Simulation summary

HSE06 predicts that orthorhombic FeBaN3 (Amm2) has a calculated electronic band gap of 0.50 eV.
rev-vdW-DF2 predicts that rhombohedral Sn2Cd2Sb3 (R-3m) has a calculated electronic band gap of 0.00 eV.
r2SCAN+U predicts that rhombohedral AlCo3Cu4O8 (R-3m) has a calculated electronic band gap of 1.76 eV.
HSE06 predicts that monoclinic Li5Si2B12 (P2_1/m) has a calculated electronic band gap of 0.00 eV.
HSE06+D3 predicts that orthorhombic OF6C (Cmc2_1) has a calculated electronic band gap of 6.52 eV.
r2SCAN+rVV10 predicts that tetragonal PtSr4As2 (I-42d) has a calculated electronic band gap of 1.12 eV.
r2SCANh gives monoclinic Ba3Ge4As6 (C2/m) a calculated electronic band gap of 1.46 eV.
HSE06 gives Sn3TeS5 (I212121) a calculated electronic band gap of 1.82 eV.
HSE06 predicts that rhombohedral InSbSi2Te6 (R3) has a calculated electronic band gap of 0.97 eV.
HSE06 predicts that trigonal Nb2TaLiNa2O6 (P3m1) has a calculated electronic band gap of 2.22 eV.
HSE06 gives CuGa4As3Se2 (I-4m2) a calculated electronic band gap of 0.96 eV.
HSEsol gives trigonal ScCu2NaB2S6 (P-3) a calculated electronic band gap of 2.72 eV.
r2SCAN gives CaMg2Rh (Pnma) a calculated electronic band gap of 0.00 eV.
r2SCAN gives cubic Al6Tl8Si6O24ClF (P23) a calculated electronic band gap of 4.08 eV.
PBEsol predicts that cubic V2Ta3SiC (Fd-3m) has a calculated electronic band gap of 0.00 eV.
r2SCANh predicts that trigonal MoTiZnO6 (P3) has a calculated electronic band gap of 3.85 eV.